When InPdBa [#12] is calculated with rev-vdW-DF2, the density of states within about 0.2 eV of the Fermi energy is 0.673 states/eV per atom.
We ran DFT (r2SCAN) on a (110)-oriented film of ZnAg2La3 (film thickness ~11 Å, {110}-oriented with respect to the parent cubic axes) and found that its density of states within about 0.2 eV of the Fermi energy is 0.978 states/eV per atom.
When Mg4IrCu [P4/mmm] is calculated with DFT (PBEsol), the density of states within about 0.2 eV of the Fermi energy is 0.304 states/eV per atom, the Voigt–Reuss–Hill shear modulus is 44.97 GPa, the VRH Young's modulus is 110.9 GPa, the elastic stiffness coefficient c11 is 132.4 GPa, the elastic stiffness coefficient c12 is 62.80 GPa and the elastic stiffness coefficient c13 is 52.89 GPa.
When the TaAs2(110) surface [#139] (film 9.6 angstroms in thickness) is calculated with optB88-vdW, the density of states within about 0.2 eV of the Fermi energy is 0.348 states/eV per atom.
We ran DFT (PBEsol) on MnScSi [#129] and found that its density of states within about 0.2 eV of the Fermi energy is 0.793 states/eV per atom, its spin polarization near E_F is -18.18 % and its largest single-site spin moment (m_max) is 1.933 μ_B.
When a (111)-oriented film of Zn2Pd6B (thickness ≈ 9 Å, indices referred to the ordered cell, Rh substituted for the outermost Pd) is calculated with hybrid DFT (HSE06), the density of states within about 0.2 eV of the Fermi energy is 0.508 states/eV per atom.
When the Al2ScSi(100) surface [#119] (film 9.7 angstroms in thickness) is calculated with DFT (r2SCAN), the density of states within about 0.2 eV of the Fermi energy is 0.450 states/eV per atom.
When the (11-20) surface of Ni3InBi [P-6m2] (6.4 Å film) is calculated with DFT (r2SCAN), the density of states within about 0.2 eV of the Fermi energy is 0.837 states/eV per atom.
We ran hybrid DFT (HSE06) on Al2Ir [#189] and found that its density of states within about 0.2 eV of the Fermi energy is 0.184 states/eV per atom.
We ran DFT (r2SCAN) on the orthorhombic PtSi(001) surface (film 5.9 angstroms in thickness) and found that its density of states within about 0.2 eV of the Fermi energy is 0.496 states/eV per atom.
We ran hybrid DFT (HSE06) on Mo6Ta2Ti [#162] and found that its density of states within about 0.2 eV of the Fermi energy is 0.539 states/eV per atom.
When La4AuBr5 [C2/m] is calculated with DFT (PBEsol), the density of states within about 0.2 eV of the Fermi energy is 0.539 states/eV per atom, the Voigt–Reuss–Hill shear modulus is 10.48 GPa, the VRH Young's modulus is 26.69 GPa, the Poisson's ratio (Hill) is 0.273, the polycrystalline longitudinal elastic wave velocity v_l is 2.397 km s⁻¹ and the polycrystalline shear wave velocity is 1.339 km s⁻¹.
We ran DFT (r2SCAN) on a (11-20)-oriented film of Pd3Mg2Sb (thickness ≈ 9 Å, indices referred to the ordered cell, Cd substituted for the outermost Mg) and found that its density of states within about 0.2 eV of the Fermi energy is 0.348 states/eV per atom.
We ran HISS on the In5YCa4(110) surface [#123] (film 5.4 angstroms in thickness) and found that its density of states within about 0.2 eV of the Fermi energy is 0.679 states/eV per atom.
When the Ni5V(100) surface [#65] (film 7.0 angstroms in thickness) is calculated with OFR2, the density of states within about 0.2 eV of the Fermi energy is 1.160 states/eV per atom.
When the NiKCs2F6(110) surface [#225] (film 12.5 angstroms in thickness) is calculated with WC, the density of states within about 0.2 eV of the Fermi energy is 0.586 states/eV per atom, the spin polarization near E_F is -36.69 % and the largest single-site spin moment (m_max) is 1.936 μ_B.